With r²SCAN, we obtain for Ti4BN2 (Cmcm, No. 63) a net magnetic moment μ of 0.0 μB per atom.
With r²SCAN, we obtain for the holmium beryllium sulfide Ho6BeS5 (C2/m, No. 12) (remark: 4f moments left out) a net magnetic moment μ of 0.0 μB per atom.
With r²SCAN, we obtain for Ca2Cu3 (Cmce) a net magnetic moment μ of 0.0 μB per atom.
Calculations on the magnesium manganese telluride MgMnTe2 (R-3m, No. 166) with r²SCAN yield a net magnetic moment μ of 0.0 μB per atom.
With r2SCAN+rVV10, we obtain for Cs2ReCl6 (Fm-3m) a net magnetic moment μ of 0.0 μB per atom.
Calculations on L10 RhMn with r²SCAN (remark: the magnetic order is undecided) yield a net magnetic moment μ of 0.0 μB per atom.
Calculations on HfTl2SeS2 (P21/m, No. 11) with r2SCAN+rVV10 yield a net magnetic moment μ of 0.0 μB per atom.
With r²SCAN, we obtain for potassium sulfite (P-3m1, No. 164) a net magnetic moment μ of 0.0 μB per atom.
With r2SCAN+rVV10, we obtain for the barium calcium antimonide BaCa2Sb2 (P-3m1, No. 164) a net magnetic moment μ of 0.0 μB per atom.
Calculations on intermetallic VW (Cmmm, No. 65) with r²SCAN yield a net magnetic moment μ of 0.0 μB per atom.
Calculations on Ba2SrTi3O9 (Cmm2) with r²SCAN yield a net magnetic moment μ of 0.0 μB per atom.
Calculations on perovskite yttrium scandate with r²SCAN yield a net magnetic moment μ of 0.0 μB per atom.
With r2SCAN+rVV10, we obtain for dolomite (calcium magnesium carbonate) a net magnetic moment μ of 0.0 μB per atom.
With r2SCAN+rVV10, we obtain for Li2TiCl6 (P-31m) a net magnetic moment μ of 0.0 μB per atom.
With r²SCAN, we obtain for MgAg2SiSeS3 (Cm, No. 8) a net magnetic moment μ of 0.0 μB per atom.
Calculations on CdZn3S4 (P-43m) with HSE yield a net magnetic moment μ of 0.0 μB per atom.
Calculations on NaLaNb4O12 (I4/mmm) with r2SCAN+rVV10 yield a net magnetic moment μ of 0.0 μB per atom.
With HSE06+D3, we obtain for holmium(III) sulfide (Pnma, No. 62) (remark: 4f moments left out) a net magnetic moment μ of 0.0 μB per atom.
With r2SCAN+rVV10, we obtain for Sr2P2S6 (R-3, No. 148) a net magnetic moment μ of 0.0 μB per atom.
With r²SCAN, we obtain for calcium indate (Fd-3m, No. 227) a net magnetic moment μ of 0.0 μB per atom.
With r²SCAN, we obtain for intermetallic Na4Sn (I4/m, No. 87) a net magnetic moment μ of 0.0 μB per atom.
Calculations on Cs2W3O12Te (P63, No. 173) with r2SCAN+rVV10 yield a net magnetic moment μ of 0.0 μB per atom.
With r²SCAN, we obtain for the lanthanum ruthenium silicide LaRuSi (P4/nmm, No. 129) a net magnetic moment μ of 0.0 μB per atom.
With r²SCAN, we obtain for the zirconium titanium nitride ZrTi4N2 (R-3m, No. 166) (remark: the magnetic order is undecided) a net magnetic moment μ of 0.0 μB per atom.
Calculations on La2MgNi9 (R3m) with r²SCAN (remark: the magnetic order is undecided) yield a net magnetic moment μ of 0.2 μB per atom.
Calculations on TlBiS2 (R-3m) with HSE06+D3 yield a net magnetic moment μ of 0.0 μB per atom.
Calculations on the neodymium bismuth oxide NdBiO3 (R3c, No. 161) with r²SCAN (remark: 4f moments left out) yield a net magnetic moment μ of 0.0 μB per atom.
Calculations on intermetallic SrMg2Zn4 (Immm, No. 71) with r²SCAN yield a net magnetic moment μ of 0.0 μB per atom.
Calculations on Sc3GaS (Cmcm) with r²SCAN (remark: the magnetic order is undecided) yield a net magnetic moment μ of 0.1 μB per atom.
With r2SCAN+D4, we obtain for Sb3AsTe6 (P21/m, No. 11) a net magnetic moment μ of 0.0 μB per atom.
With r²SCAN, we obtain for TiAlGe (I41/amd) a net magnetic moment μ of 0.0 μB per atom.
With r2SCANh, we obtain for NaAu3O4 (P21/c) a net magnetic moment μ of 0.0 μB per atom.